First-principles data

Within HSE06, W3P2N [R32, no. 155] (remark: doubtful: it includes the strain energy of another functional's geometry) is found to have a formation energy referenced to the P-6m2 phases of WN and WP of 255.5 meV per atom.
Within HSE06, W3PN2 [R32] (remark: doubtful: it includes the strain energy of another functional's geometry) is found to have a formation energy referenced to the P-6m2 phases of WN and WP of 279.6 meV per atom.